Calculated properties

r2SCAN+D3(BJ) run on HfZr2S4Se2 (P-3m1), neutral sulfur antisite on the selenium site (S(Se)), cell size N_atoms = 36 finished: mean outward shift of the defect site's first shell of neighbours = -0.027 Å, largest shift of a host atom = 0.029 Å
HSE06 run on HfS2Br2, tellurium substitutional on sulfur (Te(S)) (site 2 of 2) in a sheet, 1 out of 12 finished: ionization energy = 6.47 eV
EV93 run on SnGe3 (Pmm2), (110) surface, 10.6 Å film, hydrogen-capped finished: ionization energy = 4.33 eV
r2SCAN+rVV10 run on K2NiF6(110) surface (Fm-3m), film thickness 8.6 Å finished: surface energy = 0.34 J/m²
r2SCAN+SOC run on Ti2TaZn6 (P6/mmm) finished: formation energy = -0.16 eV per atom
GAM run on KGeNO(100) surface (Pca21), film thickness 11.5 Å finished: electron affinity = 2.20 eV
r2SCAN run on SrCa2O3 (P-3m1) finished: volume = 15.0 Å³ per atom
PBEsol run on Ag3Cu (P4/nmm), neutral Cu vacancy, 32-atom cell, Cu-rich finished: formation energy = 0.81 eV
PET-OMat-S (machine-learned potential) run on Sc4Rh2CoPd (R-3m) finished: shear modulus (Hill average) = 42.34 GPa, Young's modulus (Hill average) = 113.7 GPa, elastic constant C11 = 181.2 GPa, elastic constant C12 = 93.88 GPa, elastic constant C13 = 87.41 GPa, elastic constant C33 = 188.2 GPa
r2SCAN run on YRh4Ge2 (P42/mnm), (001) surface, 3.8 Å film finished: surface energy = 1.82 J/m²
r2SCAN run on CaRhAl11 (P-1), neutral vacancy on the aluminum sublattice (V(Al)) (next to 12 Al, 1 Ca and 1 Rh), cell size N_atoms = 26 finished: density of states within about 0.4 eV of the Fermi level = 0.352 states/eV per atom
OFR2 run on Ru4Pt2CoNiAl8 (I4/mmm) finished: density of states within about 0.4 eV of the Fermi level = 0.357 states/eV per atom, spin polarisation near the Fermi level = 2.29 %, largest spin moment on one atom = 0.850 μB
HSE12s run on Ag5In (R32), cadmium substitutional on indium (Cd(In)), 1 out of 4 finished: density of states within about 0.4 eV of the Fermi level = 0.225 states/eV per atom
mBEEF run on LiMnAsO5 (P-1), neutral vacancy on the lithium sublattice (V(Li)), vs. pure elements, 32 atoms/cell (remark: doubtful: it includes the strain energy of another functional's geometry) finished: formation energy = 5.03 eV
r2SCAN run on YAgCu(110) surface (I4mm), film thickness 5.0 Å finished: mean distance to the nearest neighbour = 2.674 Å, distance between the film's outermost nuclei = 2.857 Å, shortest distance between two atoms = 2.614 Å
PBEsol run on Pt2NiAl3 (P-4m2), iron substitutional on aluminum (Fe(Al)) (site 1 of 3), 1 out of 12 finished: density of states within about 0.4 eV of the Fermi level = 0.566 states/eV per atom, spin polarisation near the Fermi level = -10.31 %, net spin moment of the cell = 3.524 μB, largest spin moment on one atom = 3.050 μB
r2SCAN+D3(BJ) run on Nb3V2N5 (P-6m2), arsenic substitutional on nitrogen (As(N)) (next to 3 Nb and 3 V), 1 out of 20 finished: density of states within about 0.4 eV of the Fermi level = 0.188 states/eV per atom
r2SCAN run on Ga3Al5As8 (Cm), neutral vacancy on the aluminum sublattice (V(Al)) (site 4 of 4), cell size N_atoms = 32 (remark: doubtful: the moment doesn't fit the electron count, so bands are partly filled on this k-mesh) finished: net spin moment of the cell = 1.37 μB, largest spin moment on one atom = 0.225 μB
r2SCAN run on NiCu2Al(11-20) surface (R3m), film thickness 3.9 Å finished: work function = 4.47 eV
PET-OMat-S+D3(BJ) (machine-learned potential) run on Ti2Pt2GaSb(110) surface (I-42d), film thickness 6.4 Å finished: surface energy = 2.10 J/m²
MACE-MPA-0 (machine-learned potential) run on TiNbPd14 (Cmmm) finished: bulk modulus = 173 GPa
r2SCAN+D3(BJ) run on ZrTiSe4 (P2/m), rhodium substitutional on zirconium (Rh(Zr)), 1 out of 4 finished: substitution energy = 3.62 eV
PBEsol run on Al3GaBi4S8 (P-1) (remark: doubtful) finished: density of states within about 0.4 eV of the Fermi level = 0.116 states/eV per atom
PET-MAD-S 1.6 (machine-learned potential) run on Ca2NF (Fd-3m) finished: volume = 15.4 Å³ per atom